compound	symmetry	functional	result
La2NiPtO6	P21/c	r2SCAN+U	hole effective mass along [010] 2.3 m0; hole effective mass at 23° from the a axis 2.6 m0; effective hole mass along a direction tilted 23° from the normal to the a–b plane 3.2 m0
tokyoite (Ba2MnV2O9H)	-	r2SCAN+U	hole effective mass along [010] 1.5 m0; hole mass 15° off the bc-plane normal 23 m0
C8H9Cl2NO4	P-1, No. 2	r2SCAN+rVV10	hole effective mass at 16° from the a axis 8.0 m0; hole effective mass m_h* at 16° to the [1−11] axis 9.6 m0; hole effective mass m_h* at 7° to the [011] axis 17 m0
MoNa2Cl6	R-3, No. 148	r2SCAN+U+rVV10	effective mass of holes in the a–b plane 3.2 m0; m_h* along c 5.0 m0
InRbO2	R-3m, No. 166	r2SCAN	effective mass of holes in the a–b plane 2.2 m0; m_h* along c 3.1 m0
Ca2MnO4	I41/acd	r2SCAN+U	effective mass of holes in the a–b plane 3.7 m0; m_h* along c 1.8 m0
HfHo3Na3S8	R-3m, No. 166	r2SCAN	effective mass of holes in the a–b plane 0.62 m0; m_h* along c 5.7 m0
SnGeMoO6	P4_2nm, No. 102	r2SCAN	effective mass of holes in the a–b plane 5.6 m0; m_h* along c 21 m0
SrNa2AsH	P4/mmm, No. 123	r2SCAN	effective mass of holes in the a–b plane 0.32 m0; m_h* along c 4.1 m0
Pd3Cs2Te4	Fmmm, No. 69	r2SCAN+rVV10	hole effective mass along [010] 0.52 m0; effective hole mass parallel to a 0.61 m0; m_h* along c 4.0 m0
Be2TlNaF6	C2/c, No. 15	r2SCAN	effective hole mass along a direction tilted 8° from the c axis 2.0 m0; hole mass 8° off the bc-plane normal 9.5 m0; hole effective mass along [010] 28 m0
β-mercuric peroxide	-	r2SCAN+rVV10	hole effective mass along [010] 0.73 m0; effective hole mass parallel to a 1.1 m0; m_h* along c 2.7 m0
HoLiK2Cl6	P2_1/c, No. 14	r2SCAN+rVV10	effective hole mass along a direction tilted 9° from the normal to the a–b plane 5.0 m0; hole effective mass at 9° from the a axis 6.6 m0; hole effective mass along [010] 7.0 m0
LaBa2KF8	I-4m2, No. 119	r2SCAN	effective mass of holes in the a–b plane 10 m0
BiYO4	P2_1/c, No. 14	r2SCAN	hole effective mass along [010] 2.5 m0; effective hole mass along a direction tilted 8° from the normal to the a–b plane 7.3 m0; hole effective mass at 8° from the a axis 16 m0
CmI2Br	C2/m	r2SCAN+rVV10	hole effective mass along [101] 0.63 m0; hole effective mass m_h* at 3° to the [10−1] axis 2.8 m0; hole effective mass along [010] 2.8 m0
Pa2LiCs2Se6	C2/m, No. 12	r2SCAN+rVV10	hole effective mass along [010] 22 m0; hole mass 10° off the bc-plane normal 42 m0
TmEr2Na3Te6	C2/m, No. 12	r2SCAN+rVV10	hole effective mass along [010] 0.36 m0; effective hole mass parallel to a 0.36 m0; out-of-plane hole effective mass (⊥ ab) 2.5 m0
HgCuF3	P-1, No. 2	r2SCAN	hole effective mass m_h* at 15° to the [111] axis 8.7 m0; hole effective mass m_h* at 10° to the [11−1] axis 31 m0
Na2Pb(BO3)2	R-3	r2SCAN	effective mass of holes in the a–b plane 3.6 m0; m_h* along c 15 m0
SnYRbCl6	P312, No. 149	r2SCAN+rVV10	effective mass of holes in the a–b plane 6.9 m0; m_h* along c 8.8 m0
FeBaTeO6	P312, No. 149	r2SCAN+U	effective mass of holes in the a–b plane 5.1 m0; m_h* along c 5.1 m0
SmHP4O12	P-1	r2SCAN	hole effective mass m_h* at 10° to the [1−1−1] axis 9.5 m0; hole mass 14° off the bc-plane normal 23 m0
C8H16N2O6	P2_1/c, No. 14	r2SCAN+rVV10	hole effective mass m_h* at 7° to the [101] axis 9.2 m0
Pu2MgBr6	C2/m, No. 12	r2SCAN+rVV10	hole effective mass along [010] 6.2 m0
HoTbSi2O7	C2, No. 5	r2SCAN	hole effective mass m_h* at 3° to the [10−1] axis 1.8 m0; hole effective mass along [010] 4.9 m0; hole effective mass m_h* at 19° to the [101] axis 4.9 m0
barium selenite (BaSeO3)	Pnma, No. 62	r2SCAN	m_h* along c 1.7 m0; hole effective mass along [010] 4.4 m0; effective hole mass parallel to a 6.5 m0
HgTlBr3	P2_1/m, No. 11	r2SCAN+rVV10	hole effective mass m_h* at 12° to the [101] axis 0.86 m0; hole effective mass along [010] 0.94 m0; hole effective mass m_h* at 13° to the [10−1] axis 1.2 m0
C2H13B11KNO	C2/m, No. 12	r2SCAN+rVV10	hole effective mass at 12° from the a axis 15 m0; hole effective mass along [010] 20 m0
MgAcLaO4	Cmcm, No. 63	r2SCAN	hole effective mass along [010] 0.71 m0; m_h* along c 4.4 m0; effective hole mass parallel to a 6.0 m0
C36H38N4O2	C2, No. 5	r2SCAN+rVV10	hole effective mass along [010] 17 m0; effective hole mass along a direction tilted 3° from the c axis 25 m0
HfBa5N4F2	Amm2, No. 38	r2SCAN	hole effective mass along [010] 0.88 m0; m_h* along c 0.98 m0; effective hole mass parallel to a 18 m0